DFT results

Compound & Space group & System & Theory & Remark & Result \\
\hline
TiGaAl & I41/amd & neutral Ti-on-Ga antisite, 24-atom cell, from the pure elements & HSE06 & doubtful: it includes the strain energy of another functional's geometry & formation energy E_f 0.37 eV \\
MgIrP & P21/c & - & v2-sregTM & - & computed E_gap 0.00 eV \\